| Crystal | Symmetry | Functional | States at the Fermi level [per eV per atom] |
|---|---|---|---|
| rhombohedral Pd<sub>9</sub>YSr<sub>2</sub> | R-3m, #166 | r2SCAN | 0.55 |
| tetragonal In<sub>2</sub>PtRhBa | P4/nmm, #129 | r2SCAN | 0.45 |
| orthorhombic IrRh<sub>3</sub>V<sub>4</sub> | Pmc2<sub>1</sub>, #26 | r2SCAN | 0.43 |
| tetragonal AgTiSc | P4/nmm, #129 | r2SCAN | 0.77 |
| hexagonal GaNb<sub>2</sub>Ti<sub>2</sub>C<sub>3</sub> | P6<sub>3</sub>/mmc, #194 | r2SCAN | 0.58 |
| triclinic VBiS<sub>2</sub> | P-1, #2 | r2SCAN | 0.27 |
| monoclinic OsBeCaO<sub>5</sub> | C2/c, #15 | r2SCAN | 0.22 |
| monoclinic Ga<sub>3</sub>InIr<sub>2</sub>Ca<sub>2</sub> | Cm, #8 | r2SCAN | 0.49 |
| orthorhombic Al<sub>5</sub>Ag<sub>2</sub>Y | Immm, #71 | r2SCAN | 0.27 |
| orthorhombic Zn<sub>5</sub>CuLa<sub>6</sub> | Immm, #71 | r2SCAN | 0.92 |
| Sc5Mg2Co2 | Cmce | r2SCAN | 0.76 |
| orthorhombic Sn<sub>2</sub>AuMg<sub>8</sub> | Immm, #71 | r2SCAN | 0.24 |
| orthorhombic ZnPdRhCa<sub>2</sub> | Imm2, #44 | r2SCAN | 0.35 |
| C15 Pt<sub>2</sub>Ca | - | r2SCAN | 0.68 |
| tetragonal Ga<sub>3</sub>Zn<sub>4</sub>La<sub>2</sub>Ge | P-4m2, #115 | r2SCAN | 0.31 |
| cubic IrO<sub>2</sub> | Pa-3, #205 | r2SCAN | 0.48 |
| tetragonal GaAu<sub>5</sub>Sb | P4/mmm, #123 | r2SCAN | 0.31 |
| orthorhombic GaZn<sub>2</sub>Hf<sub>2</sub> | Cmmm, #65 | r2SCAN | 0.39 |
| orthorhombic GaHf<sub>3</sub> | Cmcm, #63 | r2SCAN | 0.96 |
| HfCoGa5 | P4/mmm | r2SCAN | 0.32 |
| rhombohedral GaRhCo<sub>2</sub>Sc<sub>4</sub> | R-3m, #166 | r2SCAN | 0.27 |
| Cu3Au2 | Immm | r2SCAN | 0.27 |
| tetragonal AlPt<sub>4</sub>Zr<sub>2</sub>Si<sub>3</sub> | P-4m2, #115 | r2SCAN | 0.26 |
| hexagonal Am<sub>3</sub>AlFeS<sub>7</sub> | P6<sub>3</sub>, #173 | r2SCAN | 0.63 |
| zincblende HgSe | - | r2SCAN+rVV10 | 0.007 |
| hexagonal InAuSc<sub>4</sub>C<sub>2</sub> | P-6m2, #187 | r2SCAN | 0.38 |
| orthorhombic Sc2FeNiGa4 | Amm2, #38 | r2SCAN | 0.46 |
| tetragonal InRh<sub>5</sub>Y<sub>2</sub>Si<sub>2</sub> | P4/mbm, #127 | r2SCAN | 0.28 |
| orthorhombic IrRuFeV | Pmmm, #47 | r2SCAN | 0.65 |
| monoclinic RhCoSr<sub>2</sub>O<sub>6</sub> | C2/m, #12 | r2SCAN+U | 0.23 |
| Mg3NbPd12 | P4/mmm | r2SCAN | 0.85 |
| monoclinic Ga<sub>4</sub>Zn<sub>2</sub>Y<sub>3</sub> | C2/m, #12 | r2SCAN | 0.46 |